[r2SCAN+rVV10] amorphous SiO_x (x = 1.75) in a supercell of composition Si40O70, reaction Si-O + HBr → Si-Br + H-O of one molecule with one Si-O bond, at one 1.63 Å bond picked as typical, with the attacked Si bonded to 4 O, and the leaving O to 2 Si at an angle of 137° to the bond (remark: this method missed its lab check on reaction energies; the glass is a bond-switching model): overall reaction energy from the free gas molecule and guest-free glass to the product (negative if downhill) = 1.40 eV